DFT results

Ba12Pd6Au in #204 by r²SCAN => cell volume per atom 39 Å3/atom
Sc3Co7B2 in #166 by r²SCAN => normalized volume derivative of the magnetic moment, (V/M)(dM/dV) 1.65, inverse volume compressibility 162 GPa